{"compound": "Ba2LaPdO6", "space_group": "Fm-3m, No. 225", "method": "r2SCAN", "interband contribution to ε2 at 0.5 eV": 4.2, "interband contribution to ε2 at 0.75 eV": 2.0, "interband contribution to ε2 at 1 eV": 2.2, "interband contribution to ε2 at 1.25 eV": 0.94, "interband contribution to ε2 at 1.5 eV": 0.47, "interband contribution to ε2 at 2 eV": 0.16}
{"compound": "MnCr3(PO4)6", "space_group": "P1, No. 1", "method": "r2SCAN+U", "elastic stiffness C44 [GPa]": 50.0, "elastic stiffness C55 [GPa]": 48.3, "elastic stiffness C66 [GPa]": 64.9, "elastic stiffness C14 [GPa]": -1.9, "elastic stiffness C15 [GPa]": 4.2, "elastic stiffness C16 [GPa]": -1.3}
{"compound": "ZrNbP", "space_group": "Pnma", "method": "r2SCAN", "elastic stiffness C44 [GPa]": 125, "elastic stiffness C55 [GPa]": 88.6, "elastic stiffness C66 [GPa]": 135}
{"compound": "Y9Al3O2", "space_group": "P-3m1, No. 164", "method": "r2SCAN", "calculated energy band gap [eV]": 0.0}
{"compound": "Ba2CuIO6", "space_group": "I4/mmm, No. 139", "method": "r2SCAN", "NN I–O separation [Å]": 1.94, "NN Cu–O separation [Å]": 2.13, "NN Ba–O separation [Å]": 2.90}
{"compound": "RbKCdPb", "space_group": "Ama2, No. 40", "method": "r2SCAN", "average electron effective mass [m_0]": 0.55}
{"compound": "BiGaWO6", "space_group": "P-31c, No. 163", "method": "r2SCAN", "n(Bi 6s) per atom summed over filled states": 1.8, "bismuth 6s band centre (filled states only, valence band top at zero) [eV]": -8.64, "n(Bi 6p) per atom summed over filled states": 1.1, "bismuth 6p band centre (filled states only, valence band top at zero) [eV]": -4.55, "n(Ga 4s) per atom summed over filled states": 0.5, "gallium 4s band centre (filled states only, valence band top at zero) [eV]": -6.49}
{"compound": "V4RuIr3", "space_group": "Pmc21, No. 26", "method": "r2SCAN", "bandgap calculated with spin–orbit coupling (SOC) [eV]": 0.00}
{"compound": "V(C4O4)F·2H2O", "space_group": "P21/c, No. 14", "method": "r2SCAN+U+rVV10", "elastic stiffness C46 [GPa]": 8.4}
{"compound": "Sr8Ga2Ge", "space_group": "C2/m, No. 12", "method": "r2SCAN", "NN Sr–Ga separation [Å]": 3.21, "NN Sr–Ge separation [Å]": 3.33}
{"compound": "MnP3", "space_group": "Pnma", "method": "HSE06", "calculated energy band gap [eV]": 0.0}
{"compound": "LiYMgCl6", "space_group": "P-31c, No. 163", "method": "r2SCAN", "mean atoms-in-molecules (AIM) charge on Li [e]": 0.93, "mean atoms-in-molecules (AIM) charge on Y [e]": 2.19, "mean atoms-in-molecules (AIM) charge on Mg [e]": 1.74, "mean atoms-in-molecules (AIM) charge on Cl [e]": -0.81}